{"formula": "amorphous Al2O3 with 7.2 OH/nm²", "case": "reaction O-H* + Mo(NtBu)2(NMe2)2 → O-Mo(NtBu)(NHtBu)(NMe2)2* (Mo(NtBu)2(NMe2)2 = bis(tert-butylimido)bis(dimethylamido)molybdenum), 2.22 nm² cell", "xc": "HSE06-D3(BJ)//r2SCAN+rVV10", "remark": "r2SCAN+rVV10 missed its lab check on barriers; a lower path may exist; a proton moves first, over the path's highest saddle; one patch of a glass that a learned potential made; the slab has a lower form", "transition-state energy (relative to the separated reactants, after a proton's move) [eV]": -1.70, "transition-state energy of a proton's move on adsorption (relative to the separated reactants) [eV]": -1.50}
{"formula": "bare, unpassivated (001) surface of the C54 polymorph of TiSi2", "case": "surface Si atom (bonded to 2 Si and 4 Ti, and to Hf of the adsorbate; level with the adsorbate-free surface's top heavy atom) beside intact adsorbed HfCp(NMe2)3, coverage 0.64 per nm²", "xc": "RPBE ΔSCF on r2SCAN+rVV10 geometries", "remark": "its lab check passed, but had no case like this; the thin slab distorts; the surface is metastable, as it has a lower form; partly dissociated, with a bond stretched by over 18%", "silicon 2p3/2 electron binding energy below the Fermi level after calibration against a single experimental peak [eV]": 98.98, "XPS chemical shift of Si 2p3/2 from the substrate component [eV]": -0.10}
{"formula": "clean AlAs(110)", "case": "band of the antisymmetric C-H stretch of CH3 bonded to C (6 modes per cell) at the reacting site after the step AsH2C(CH3)3(g) → AsHC(CH3)3* + H* (at two bonded surface atoms (bare Al and bare As)), 1.4 nm² cell", "xc": "r2SCAN+rVV10", "remark": "the product may have lower forms", "average length of the stretching bonds [Å]": 1.095, "longitudinal Cartesian force constant between the bonded atoms [eV/Å²]": 29.3}
{"formula": "tetragonal (P42/nmc) ZrO2:La with La at a cation-site fraction of 6.25% and compensating V_O at an O-site fraction of 1.56%", "case": "clamped to the polar phase's (111) plane at +1% biaxial strain, in its own lowest orientation, one quasi-random Zr30La2O63 cell", "xc": "r2SCAN+rVV10", "effective coordination number of lanthanum": 7.6, "average bond length l_av of La [Å]": 2.439, "effective coordination number of zirconium": 6.4, "average bond length l_av of Zr [Å]": 2.150, "effective coordination number of oxygen": 3.2, "average bond length l_av of O [Å]": 2.160}
{"formula": "W adatom on Rh(100)", "xc": "r2SCAN+rVV10", "remark": "the adatom is metastable, as it's lower once it enters or rearranges the surface; the program warned about an electronic state", "shortest distance to an Rh atom at the most stable adsorption site [Å]": 2.37, "vertical distance above the outermost atom of the clean surface, at the minimum-energy site [Å]": 1.48, "net Bader charge at the lowest-energy adsorption site [e]": 0.82, "magnitude of the Hirshfeld atomic spin population N↑ − N↓ of the adatom at the minimum-energy site [μB]": 0.00}
{"formula": "single Ir adatom on 4H-SiC(0001), with one H on each top Si atom", "xc": "HSE06//r2SCAN+rVV10", "remark": "the same calculation in r2SCAN+rVV10 missed its lab check on barriers; the adatom is metastable, as it's lower once it enters or rearranges the surface; it may sink or react before it hops; it has partly or wholly broken a bond of the surface", "hopping diffusion barrier E_hop along the lowest-barrier direction [eV]": 0.205}
{"formula": "otherwise H-terminated Si(111)", "case": "reaction SiH2Cl2(g) → SiHCl2* + H* (dissociative adsorption) at two neighbouring top atoms (bare Si and bare Si), 1.15 nm² cell", "xc": "RPBE//r2SCAN+rVV10", "remark": "not checked against measurements", "adsorption energy of the reactant before it reacts (negative values mean binding) [eV]": 0.16, "energy of reaction, from isolated reactants to product [eV]": -1.86}
{"formula": "H2O/TiN(111) (Ti-terminated, clean)", "case": "coverage 1.08 per nm², reacted: split into OH (on Ti) and H (on Ti), 1 O-H bond opened", "xc": "RPBE", "remark": "the same calculation in r2SCAN+rVV10 missed its lab check; the slab's magnetism is unchecked; other products may be lower", "reactive adsorption energy relative to the gas-phase molecule (negative = exothermic) [eV]": -3.26}